DFT results

formula  case  theory  remark  O–Si NN distance [Å]  Bader effective charge of O [e]
the transition state for diffusion of O into the Si-terminated tetragonal WSi2(112) surface  the most weakly bound atom of an adsorbed layer of 4.8 O atoms/nm² (4 per cell), with the others left on the surface, between its most stable site on the surface and that up to 2.15 Å deep  rev-vdW-DF2  the saddle leads to a state with another adatom moved  1.69  -1.60